Simulation summary

With r²SCAN, we obtain for stumpflite (PtSb) a resistivity at 300 K of a square wire 8 nm wide in r2SCAN of 32.3 μΩ cm.

With r²SCAN, we obtain for TiV4B6 (Cmmm, #65) a resistivity at 300 K of a square wire 8 nm wide in r2SCAN of 28.2 μΩ cm.

With r²SCAN, we obtain for TiTa3C2N2 (R-3m, #166) a resistivity at 300 K of a square wire 8 nm wide in r2SCAN of 44.9 μΩ cm.

With r²SCAN, we obtain for ScHfInN (P63mc, #186) a resistivity at 300 K of a square wire 8 nm wide in r2SCAN of 18.6 μΩ cm.